When an O atom (bonded to 2 In and 1 Zn; to 2 In and 2 Zn without the defect; 2.53 Å from the defect) at interstitial H (charge -1; as H on metal; nearest metals Ga at 1.6 Å, Zn at 1.7 Å, In at 2.9 Å, Zn at 3.0 Å and Zn at 3.5 Å) in non-crystalline InGaZnO4 is calculated with r²SCAN (remark: not checked against measurements; a learned potential made the glass; usually not the lowest form at this charge; includes a lasting rearrangement of the glass; without the cell's charged background, about 0.2 eV higher per unit of positive charge; with the core hole its sign may differ), the initial-state O 1s core-level binding energy shift relative to the O average in the defect-free film is -0.43 eV and the O 1s binding energy shift in the initial-state approximation, relative to the same atom without the defect is -0.09 eV.